First-principles data

With DFT-PBEsol, we obtain for neutral H_i in Ta2NbMoB4 [Amm2] (24 atoms per supercell, pure elements as reference) a formation energy of 0.69 eV.

With DFT-r2SCAN, we obtain for the (11-20) facet of LaPtPdIn [R3m] (t_film = 4.6 Å) (remark: doubtful) a density of states within about 0.2 eV of the Fermi level of 0.399 states/eV per atom.